First-principles data

formula  symmetry  case  functional  remark  result
Nb3MnSe6  #182  substitutional Sb on the Nb site (Sb_Nb) (site 2 of 2), 1 out of 12  PBEsol  doubtful: the average over energy may be far from the value at the Fermi level itself, and can even change the other way  spin polarisation near the Fermi level 35.37 %
BiF3  #62  neutral F vacancy (V_F) (3-fold site), 32-atom supercell  r2SCAN+D3(BJ)-ATM  doubtful: it relaxed to a cell whose proportions differ from the given one's by over 8%  net spin moment of the cell 1 μB; largest spin moment on one atom 0.162 μB
Ta2W3Mo2  #12  substitutional Ti on the Ta site (Ti_Ta), 1 out of 8  vdW-DF3-opt1  doubtful: it includes the strain energy of another functional's geometry  substitution energy 0.08 eV
La3Y5S8  #166  neutral H interstitial (H_i), pure-element reservoirs, 32-atom supercell  OFR2  doubtful: it includes the strain energy of another functional's geometry  formation energy -0.17 eV
CaIr4Si2  #136  (001)-oriented surface, film 9.6 angstroms in thickness  PBEsol  -  work function 4.68 eV
Ba5Al6  #187  substitutional K on the Ba site (K_Ba) (5-fold site), 1 out of 15  PBEsol  -  density of states within about 0.4 eV of the Fermi level 0.685 states/eV per atom
TaV5C4  #12  (100)-oriented surface, film 18.4 angstroms in thickness  r2SCAN  -  surface energy 2.51 J/m2
CoAuCu4Sn6  #12  (100)-oriented surface, film 18.7 angstroms in thickness  PBEsol  -  work function 4.58 eV